Relaxed structures from a DFT study of Ca on Sn's site in SnO2 (P42/mnm)

They can include metastable forms, forms that only their symmetry keeps from distorting, and reference structures, such as a clean host or a free molecule. Many lattices were held, and may come from another functional. Learned potentials proposed many of the starting structures, and made any amorphous part.

A supercell with the defect (1 Ca, 80 O and 39 Sn atoms, charge -1, net moment 1 μB), relaxed in HSE06:
120
Lattice="9.5191 -4.7596 -6.4013 -4.7596 -9.5191 6.4013 -9.5191 4.7596 -6.4013" pbc="T T T"
O 0.996 -0.993 -11.001
O 1.52 -3.37 -9.573
O -1.481 -1.468 -9.592
O -3.359 1.491 -9.579
O -3.834 -5.658 -8.013
O -0.904 -3.821 -8.007
O 3.854 -3.838 -7.986
Sn -2.378 -2.381 -8.007
Sn 2.39 -2.373 -8.005
O -3.845 -0.927 -7.995
O 0.929 -0.922 -7.988
O -5.69 0.909 -7.994
O -3.229 -7.941 -6.42
O -1.413 -6.153 -6.394
O 3.302 -6.226 -6.402
Sn -4.755 -4.764 -6.404
Sn 4.781 -4.785 -6.407
Sn 0.02 -4.735 -6.401
O -3.302 -3.298 -6.401
O 1.49 -3.315 -6.411
O 6.238 -3.312 -6.423
O -6.218 -1.46 -6.399
O -1.465 -1.453 -6.401
Sn -4.763 -0.004 -6.399
O -8.064 1.466 -6.402
O -3.304 1.45 -6.388
Ca -9.447 4.688 -6.358
O 0.964 -0.957 -4.885
O -0.918 -8.582 -4.806
O 3.809 -8.61 -4.79
Sn -7.121 -7.159 -4.782
Sn -2.382 -7.113 -4.814
Sn 2.375 -7.139 -4.801
Sn 7.13 -7.148 -4.811
O -3.848 -5.654 -4.79
O 0.935 -5.676 -4.803
O 5.663 -5.693 -4.789
O 3.861 -3.856 -4.819
O -5.693 -3.834 -4.812
O -0.899 -3.802 -4.794
Sn -7.144 -2.378 -4.801
Sn -2.381 -2.372 -4.797
Sn 2.423 -2.408 -4.816
O -8.598 -0.926 -4.805
O -3.845 -0.92 -4.795
O -5.683 0.917 -4.804
Sn -7.137 2.38 -4.779
O -5.728 -8.548 -4.653
Sn 0.093 -0.093 -3.287
O -1.384 -11.016 -3.174
Sn -4.761 -9.513 -3.202
Sn -0.025 -9.49 -3.212
Sn 4.752 -9.51 -3.197
O 6.204 -8.065 -3.203
O -3.286 -8.034 -3.193
O 1.446 -8.049 -3.198
O -6.267 -6.164 -3.175
O -1.45 -6.2 -3.21
O 3.3 -6.221 -3.197
Sn -9.498 -4.779 -3.201
Sn -4.783 -4.754 -3.199
Sn 0.013 -4.759 -3.206
Sn 4.758 -4.763 -3.196
O 1.507 -3.351 -3.233
O -8.061 -3.306 -3.205
O -3.311 -3.306 -3.205
O -6.226 -1.463 -3.201
O -10.975 -1.447 -3.203
O -1.48 -1.434 -3.192
Sn -9.505 0.004 -3.198
Sn -4.779 0 -3.197
O -3.324 1.471 -3.189
O 0.986 -0.982 -1.78
Sn 2.281 -11.803 -1.599
O 0.897 -10.369 -1.592
O -5.69 -8.589 -1.588
O -0.935 -8.574 -1.597
O 3.819 -8.599 -1.593
Sn -7.15 -7.146 -1.596
Sn -2.388 -7.117 -1.606
Sn 2.373 -7.133 -1.598
O -8.596 -5.684 -1.583
O -3.86 -5.682 -1.604
O 0.924 -5.68 -1.595
O -0.923 -3.855 -1.615
O -10.417 -3.835 -1.616
O -5.699 -3.836 -1.598
Sn -11.861 -2.352 -1.586
Sn -7.15 -2.383 -1.597
Sn -2.406 -2.419 -1.587
Sn 2.385 -2.384 -1.619
O -8.598 -0.932 -1.6
O -3.857 -0.94 -1.62
O -1.431 -10.982 -0.007
O 3.309 -10.993 -0.021
Sn -4.761 -9.513 -0.027
Sn -0.028 -9.483 0.016
O -3.301 -8.05 0.002
O 1.443 -8.047 0.002
O -10.983 -6.217 -0.001
O -6.228 -6.231 0.012
O -1.464 -6.207 0.005
Sn -9.531 -4.763 0.002
Sn -4.788 -4.775 0.005
Sn 0 -4.745 0.001
O -3.353 -3.361 0.01
O -8.066 -3.306 0.004
O -1.576 -1.533 -0.018
O 0.94 -10.433 1.578
O -5.664 -8.618 1.593
O -0.936 -8.591 1.621
Sn -7.138 -7.155 1.611
Sn -2.394 -7.127 1.607
O -8.593 -5.678 1.607
O -3.867 -5.697 1.612
O -0.92 -3.849 1.612
O -1.398 -11.017 3.17
O -3.324 -8.04 3.21
O -6.24 -6.204 3.212
O -5.745 -8.534 4.611
